Simulation summary

| compound | system | functional | remark | total electron-impact ionization cross section Q_ion(100 eV) [Å²] | total electron-impact ionization cross section Q_ion(200 eV) [Å²] | total electron-impact ionization cross section Q_ion(500 eV) [Å²] | total electron-impact ionization cross section Q_ion(1000 eV) [Å²] |
|---|---|---|---|---|---|---|---|
| gaseous SiMe3(OEt) | name: ethoxytrimethylsilane | binary-encounter-Bethe (BEB) theory on G0W0 levels//ωB97X-D3(BJ) | not checked against measurements | 19.9 | 15.7 | 9.14 | 5.52 |
| gaseous Si(OH)2(OMe)2 | name: dihydroxydimethoxysilane | binary-encounter-Bethe (BEB) theory on G0W0 levels//ωB97X-D3(BJ) | not checked against measurements | 15.8 | 13.2 | 8.02 | 4.93 |